DFT results

According to r2SCAN+rVV10, monoclinic CuGeSe3 (space group C2/m) has an unscreened Drude plasma energy of 2.29 eV, a smallest principal Drude plasma energy ħω_p of 0.97 eV, a lowest plasmon excitation energy of 18.40 eV, a total solar absorptance of an opaque surface of 66 %, a visible transmittance T_vis at a film thickness of 10 nm of 49 % and a spectral width of the hyperbolic regime of 0.15 eV.
According to r2SCAN, Mg3Ag4Al (space group I4/mmm) has a L* (CIELAB colour) of 86, a CIELAB a* of -4, a CIELAB b* of -8 and a colour coordinate C* (CIELAB) of 9.
According to r2SCAN, trigonal Cs3NaW2O8 (space group P-3m1) has an energy above the convex hull of 7 meV atom⁻¹, a cohesive energy of 5.35 eV per atom, a density of 5.27 g/cc and a SOC-corrected formation energy of -2.354 eV per atom.
According to r2SCAN, rhombohedral Sr4HfO6 (space group R-3c) has an electron density-of-states effective mass of 6.5 m_e, an effective density of states in the conduction band at 300 K of 4.1e+20 cm⁻³, a CB1–CB2 separation of 0.33 eV, a hole effective mass mh* of 5.3 m_e, a valence-band density-of-states effective mass of 10 m_e and a hole effective density of states (Nv) at 300 K of 8.2e+20 cm⁻³.
According to r2SCAN, tetragonal GaMoO4F (space group P4/nmm) has an abs(CQ) for Mo of 4.29 MHz, a highest ν_NQR(Mo) of 1.29 MHz, a Vzz(O) of 5.70 ×10²¹ V/m², a ηQ(O) of 0.26, an abs(CQ) for O of 3.53 MHz and a highest ν_NQR(O) of 1.04 MHz.
According to r2SCAN+U, CsBaCrO4 (space group P21/m) has an average electron effective mass of 5.20 m_e.
At the r2SCAN+rVV10 level, Cs2Li2UTe4 (space group C2/m) shows an average Cs Bader charge of 0.76 e, an average Li Bader charge of 0.87 e, an average U Bader charge of 1.79 e and an average Te Bader charge of -1.26 e.
According to r2SCAN, orthorhombic iridium monosilicide has an average interband ε₂ between 800 and 2500 nm of 6.1.
At the r2SCAN+SOC level, orthorhombic LaAg5Te4 (space group Immm) shows a valence-band spin splitting Δv of 0.00 meV, an α (VB spin splitting) of 0.00 eV Å, a conduction-electron spin splitting of 0.00 meV and a SOC-induced spin-splitting parameter α (conduction band) of 0.00 eV Å.
According to r2SCAN, tetragonal TiTaPt2 (space group P4/mmm) has a Ti 3d PDOS at EF (states/eV/Ti atom) of 0.95, a Ta 5d PDOS at EF (states/eV/Ta atom) of 0.99 and a Pt 5d PDOS at EF (states/eV/Pt atom) of 0.24.
At the HSE06 level, trigonal Ra3ZnNb2O9 (space group P-3m1) shows a calculated lowest direct bandgap of 4.51 eV, a calculated electronic band gap Eg with SOC included of 4.27 eV and a calculated minimum vertical band gap in the presence of SOC of 4.32 eV.
According to r2SCAN, cubic Ba2InSnO6 (space group Fm-3m) has a saturation magnetization of 0.079 T and a degree of spin polarisation at the Fermi energy of -99 %.
At the r2SCAN+U level, rhombohedral Y2NiCoO6 (space group R-3) shows an absolute difference between majority- and minority-spin VBM energies of 0.75 eV and a fully spin-polarised energy range at the bottom of the conduction band of 0.48 eV.
At the GW (G0W0 from r2SCAN) level, hexagonal KMn(CO3)F (space group P-6c2) shows a calculated lowest direct bandgap of 6.12 eV, a calculated electronic band gap Eg with SOC included of 6.04 eV, a quasiparticle residue at the top of the valence band of 0.77 and a QP weight at the CBM of 0.87.
At the r2SCAN level, tetragonal LaNiZnN (space group P4/nmm) shows a L* (CIELAB colour) of 76, a CIELAB a* of -3, a CIELAB b* of 7 and a colour coordinate C* (CIELAB) of 7.
At the r2SCAN level, orthorhombic Ta3AlB4 (space group Pmmm) shows an average Ta Bader charge of 1.03 e, an average Al Bader charge of 1.22 e and an average B Bader charge of -1.07 e.